DFT results

[r²SCAN] amorphous InGaZnO4 of low density (5.24 g/cm³), O atom (bonded to 1 Ga and 2 Zn; 3.85 Å from the defect) at interstitial H (charge -1; as a hydroxyl; nearest metals Zn at 2.4 Å, Zn at 2.4 Å, Ga at 2.6 Å, In at 2.9 Å and In at 3.5 Å) (remark: not checked against measurements; a learned potential made the glass; it may ionize in a larger cell; metals trap two of the electrons, and in HSE06 such forms are almost never as stable as charge +1; without the cell's charged background, about 0.2 eV higher per unit of positive charge; with the core hole its sign may differ): initial-state oxygen 1s core-electron binding energy minus its mean value in the film without defects = 0.20 eV, initial-state O 1s core-level binding energy shift relative to the same atom in the defect-free structure = 0.14 eV